Calculated properties

We ran PBE on VNbTa2O10 in Pm, no. 6 (ε_[001] = +0.75%, uniaxial) and found that its calculated lowest direct bandgap is 1.668 eV. We ran HSE06 on InB3N4 in P-43m, no. 215 and found that its calculated lowest direct bandgap is 4.664 eV. When SnSr2S4 in Ama2, no. 40 is calculated with PBE, the calculated lowest direct bandgap is 2.456 eV. In the lab, CuCl (F-43m) shows a band gap of 3.4 eV (0 K). When zinc-blende CuCl in F-43m is calculated with PBE, the calculated lowest direct bandgap is 0.530 eV. We ran GW (G0W0@PBE) on CsTlBr2 in P-3m1 and found that its calculated lowest direct bandgap is 5.017 eV. We ran r2SCAN on BiHfBaNaO6 in F-43m, no. 216 (ε_[110] = -1.5%, uniaxial) and found that its calculated lowest direct bandgap is 2.036 eV. In the lab, Ga2O3 (R-3c) shows a smallest direct gap of 5.3 eV (α (corundum)). When α-Ga2O3 is calculated with vdW-DF-cx, the calculated lowest direct bandgap is 2.933 eV. We ran PBEsol on zinc-blende HfC in F-43m, no. 216 and found that its calculated lowest direct bandgap is 0.186 eV. When ordered InTe0.25Se0.25S0.5 in P3m1, no. 156 is calculated with HSE06@PBE, the calculated lowest direct bandgap is 0.700 eV. We ran HSE06@PBE on Sn3HfO8 in P-4m2, no. 115 and found that its calculated lowest direct bandgap is 2.989 eV. We ran HSE06@PBE on AlBN2 in Cmm2, no. 35 and found that its calculated lowest direct bandgap is 3.604 eV. We ran HSE06@PBE on beta-NaS ((0001) in-plane biaxial strain of +1%) and found that its calculated lowest direct bandgap is 2.404 eV.